We ran r²SCAN on orthorhombic RuB2 (ε_biax = +1% in the (100) plane, all other strains zero) and found that its lowest optical phonon at the zone centre (negative if imaginary) is 136.8 cm⁻¹.